Simulation summary

formula	symmetry	case	theory	remark	result	experiment
monoclinic ordered InP0.75As0.25	Cm, No. 8	biaxial ε_∥ = +1.5%, (001) plane	HSE06@PBE	-	theoretical lowest direct band-gap energy E_dir 0.796 eV	-
TaMoN2	P-3m1	-	PET-OMat-S (machine-learned potential)	-	mean atomic volume 10.5 Å^3/atom	-
monoclinic NbTaN	Cm, No. 8	+4.5% (001) biaxial strain, out-of-plane dimension fixed	PBEsol	-	mean NN distance 2.201 Å; shortest Nb–neighbor distance in the first coordination shell 2.211 Å; maximum first-shell bond length around niobium 2.219 Å	-
cubic Zr2BaSrO6	Fm-3m, No. 225	-	rigid-ion Morse (force field)	-	shear modulus (VRH average) 102.8 GPa; VRH Young's modulus 259.2 GPa; stiffness matrix element C11 387.6 GPa; stiffness matrix element C12 77.61 GPa; stiffness matrix element C44 77.60 GPa; ν_VRH 0.261	-
FeCr2Se4	C2/m	-1.5% biaxial strain in the (010) plane	r2SCAN	-	mean atomic volume 15.7 Å^3/atom	-
tetragonal Cd2Rh	P4/mmm, No. 123	biaxial ε_∥ = +1.6%, (001) plane	PBEsol	-	density of states within about 0.2 eV of the Fermi energy 0.403 states/eV per atom; ⟨v_F⟩ 6.876 10⁵ m/s; elastic strain energy 4.175 meV per atom; mean biaxial stress (tension positive) 2.280 GPa	-
rhombohedral GeBiSbTe4	R3m, No. 160	-	MACE-MPA-0 (machine-learned potential)	-	mean atomic volume 31.3 Å^3/atom	-
monoclinic ZrSrC2I2	Cm, No. 8	biaxial ε_∥ = +0.8%, (001) plane	LDA	-	mean atomic volume 23.4 Å^3/atom	-
tetragonal Pb2CuZr	P4/nmm, No. 129	-	PBE	without LO-TO splitting	highest optical phonon frequency at Γ 160 cm-1	-
trigonal Zn5BeS5Te	P3m1, No. 156	-	PBE	-	crystallographic density D_x 4.189 g/cm^3; mean NN distance 2.320 Å; a 3.877 Å; c-axis lattice parameter 19.00 Å; average distance from the Be site to its 4 nearest neighbors 2.337 Å	-
α-Si3N4	-	biaxial ε_∥ = -1%, (10-10) plane	PBEsol	-	static ε_r 8.2	unstrained Si3N4 (α, P31c): static permittivity = 7.68 (CVD, at 35 GHz, density 3.15 g/cm3)
tetragonal GeBi2Se2Te2	I-4m2, No. 119	-	r2SCAN	-	heat of formation -0.13 eV atom⁻¹	-